A neutral Ga interstitial in zinc-blende GaP (F-43m) (32-atom cell) was studied in GGA-PBE, where its maximum host-atom displacement equals 0.112 Å.
Neutral interstitial P in wurtzite boron monophosphide (36-atom cell) was studied in GGA-PBE, where its maximum host-atom displacement equals 1.106 Å.